DFT (r2SCAN) run on monoclinic S₅Sc₆Se(1 3 1) surface [C2/m] finished: electron work function = 2.73 eV
DFT (r2SCAN) run on monoclinic InIr₂O₆ [P2₁/m], Niᵢ defect (remark: may include the filling of a band) finished: binding energy (BE) of one additional Ni atom = 0.05 eV